At the PET-OMat-S (machine-learned potential) level, hexagonal ZrNiSi [P6_3mc, No. 186] shows an elastic tensor component C44 of 110.5 GPa, a Poisson's ratio (Hill) of 0.248, a longitudinal wave velocity of the polycrystalline aggregate of 6.503 km/s, a transverse acoustic velocity v_T in polycrystalline form of 3.764 km/s and an elastic-constant Debye temperature T_D of 500.5 K.
At the SevenNet-l3i5 (machine-learned potential) level, rhombohedral AgTlO2 [R-3m, No. 166] shows an elastic tensor component C44 of 8.32 GPa and a Poisson's ratio (Hill) of 0.403.